DFT results

crystal	system	method	remark	change from the bulk in the spacing between cation layers 1 and 2 (counted from the face with the higher vacuum level) [%]	change from the bulk in the spacing between cation layers 2 and 3 (counted from the face with the higher vacuum level) [%]	change from the bulk in the spacing between cation layers 3 and 4 (counted from the face with the higher vacuum level) [%]	change from the bulk in the spacing between cation layers 4 and 5 (counted from the face with the higher vacuum level) [%]	change from the bulk in the spacing between cation layers 5 and 6 (counted from the face with the higher vacuum level) [%]	change from the bulk in the spacing between cation layers 6 and 7 (counted from the face with the higher vacuum level) [%]
isolated slab with 8 metal-atom layers built from bulk P21/c Hf₀.₅Zr₀.₅O₂ in the (110) orientation	alternating Hf and Zr planes, 3 NH₃ adsorbed per 38 Å² cell on each surface	r²SCAN+rVV10	not checked against measurements; some molecules are loosely bound and turn easily; sensitive to the arrangement of H	-4.9	1.9	-1.3	0.8	-1.4	1.8